First-principles data

Calculations on the reaction in which peroxyacetic acid oxidizes the Ge–Si bond of Ge(OSiH₃)(SiH₃)₂-SiH₃, a molecular model of SiGe underneath its native oxide, in water (explicit solvation by 3 further H2O, 1 mol/L etchant, a pathway other than the lowest identified, oxidation proceeding in one step) with PBE0-D3(BJ)/SMD//B3LYP-D4 (remark: this method missed its lab check; ωB97M-V's barriers for Ge and SiGe are far above those from measured etch rates) yield an activation free energy at 25 °C (largest rise from the reactants or any earlier minimum) of 81.4 kJ/mol.
With PBE0-D3(BJ)/SMD//B3LYP-D4, we obtain for Si–C bond cleavage by aqueous HF₂⁻ in the low-k organosilicate cluster model Si(OH)F₂-CH₃ (microsolvated by 3 extra waters, 1 mol/L etchant, associative route, not the most favorable path found) (remark: this method missed its lab check) an activation free energy at 25 °C (largest rise from the reactants or any earlier minimum) of 140.5 kJ/mol.
Calculations on the aqueous cleavage of the Si-Ge bond of Si(OSiH3)2(GeH3)-GeH3 (a cluster model of SiGe under its native oxide) by F⁻ (3 further explicit waters, etchant at 1 mol/L, an alternative to the lowest path found, associative path) with LC-ωPBE-D3(BJ)/SMD//B3LYP-D4 (remark: this method missed its lab check; ωB97M-V's barriers for Ge and SiGe are far above those from measured etch rates) yield an activation free energy at 25 °C (largest rise from the reactants or any earlier minimum) of 68.3 kJ/mol.
Calculations on the breaking of the boron–oxygen bond of B(OH)₂–OSi(OH)₃, a molecular model of borosilicate glass, by HF together with the H₃O⁺ ion in water (with 3 extra waters treated explicitly, 1 mol L⁻¹ preassembled etchant, via an associative path other than the lowest path identified) with ωB97M-V/SMD//B3LYP-D4 (remark: this method missed its lab check) yield an activation free energy at 25 °C (largest rise from the reactants or any earlier minimum) of 46.7 kJ/mol.
With DLPNO-CCSD(T)/CBS//B3LYP-D4 plus ωB97M-V/SMD solvation, we obtain for HF-mediated B–F bond scission of [B(OH)₃-F]⁻ by water in aqueous medium (3 further explicit waters, etchant at 1 mol/L, a second alternative to the lowest path found, dissociative path) (remark: this method missed its lab check) an activation free energy at 25 °C (largest rise from the reactants or any earlier minimum) of 47.1 kJ/mol.
With LC-ωPBE-D3(BJ)/SMD//B3LYP-D4, we obtain for aqueous-phase silicon–oxygen bond scission by HF with H₃O⁺ participation in silicon oxynitride modeled as the Si(NH₂)₂(OH)-OSiH₃ cluster (with 3 extra waters treated explicitly, 1 mol L⁻¹ preassembled etchant, via an associative path other than the lowest path identified) (remark: this method missed its lab check; rough, as a constrained structure stands in for a saddle) an activation free energy at 25 °C (largest rise from the reactants or any earlier minimum) of 43.2 kJ/mol.
With ωB97M-V/SMD//B3LYP-D4, we obtain for the Si–Sn oxidation reaction between HO₂⁻ and the SiH₃–SnH₃ molecular cluster model of SiGeSn in aqueous solution (reactants plus 3 explicit H2O, etchant conc. 1 M, multistep oxidative route) (remark: this method missed its lab check) an activation free energy at 25 °C (largest rise from the reactants or any earlier minimum) of 42.1 kJ/mol, a log10 of the per-bond transition state theory rate in s⁻¹ at 25 °C in 1 M etchant of 5.4 and a log10 k_Eyring (second order, per bond, k in L mol⁻¹ s⁻¹, dilute limit, 25 °C) of 5.4.
With LC-ωPBE-D3(BJ)/SMD//B3LYP-D4, we obtain for Si(OH)F₂–OSi(OH)₃ + H2O (aqueous Si–O cleavage assisted by H₃PO₄, SiO₂ cluster model) (microsolvated by 3 extra waters, 1 mol/L etchant, associative route, not the most favorable path found) (remark: this method missed its lab check) an activation free energy at 25 °C (largest rise from the reactants or any earlier minimum) of 61.6 kJ/mol.